{"formula": "Mg2Pt3Si", "sg": "R-3m", "xc": "MS-PBEl", "volume [Å³/atom]": 15.9}
{"formula": "K2SrCdSb2", "sg": "P-4m2", "case": "on the lattice of Rb2SrCdSb2", "xc": "AK13", "calculated band gap [eV]": 1.66}
{"formula": "COTe", "sg": "#160", "xc": "r²SCAN+SOC", "calculated smallest direct gap [eV]": 3.207}
{"formula": "WInOBr4", "sg": "#12", "case": "(100) biaxial strain, ε = -4.5%", "xc": "rev-vdW-DF2", "lattice constant a [Å]": 13.23, "lattice constant b [Å]": 3.637, "lattice constant c [Å]": 7.367, "density [g/cm³]": 6.198, "mean distance to the nearest neighbour [Å]": 2.422, "shortest distance from W to its first shell of neighbours [Å]": 1.818}
{"formula": "C38-type MnAlGe", "case": "(001) biaxial strain, ε = -1.5%", "expt.": "unstrained MnAlGe (Cu2Sb type, P4/nmm): saturation moment per atom = 0.567 μB (spontaneous moment)", "xc": "LDA", "net magnetic moment [μB/atom]": 0.68}
{"formula": "Ge2Te", "sg": "#63", "case": "keeping the Si2Te lattice", "xc": "HSE12s", "density of states within about 0.2 eV of the Fermi level [states/eV per atom]": 0.111}
{"formula": "Ru3Pt5", "sg": "#65", "xc": "LDA", "density of states within about 0.2 eV of the Fermi level [states/eV per atom]": 1.366}
{"formula": "ScCoC2", "sg": "#38", "xc": "r²SCAN", "bulk modulus [GPa]": 193}
{"formula": "Ca2Ni6Cu3Ag", "sg": "#44", "case": "-1.5% axial strain in the [001] direction", "xc": "r²SCAN", "lattice constant a [Å]": 4.983, "lattice constant b [Å]": 8.118, "lattice constant c [Å]": 8.460, "density [g/cm³]": 7.093, "mean distance to the nearest neighbour [Å]": 2.493, "shortest distance from Ca to its first shell of neighbours [Å]": 2.793}
{"formula": "CuAgAsO3", "sg": "#7", "xc": "HSE12s+SOC", "calculated smallest direct gap [eV]": 2.361}
{"formula": "HfTe", "sg": "#129", "case": "+3.6% biaxial strain in (001), no Poisson relaxation", "xc": "rSCAN", "remark": "doubtful", "mean Fermi velocity [10⁵ m/s]": 2.750}
{"formula": "ZnSnS", "sg": "P21/m", "xc": "GGA-PBEsol", "volume [Å³/atom]": 21.6}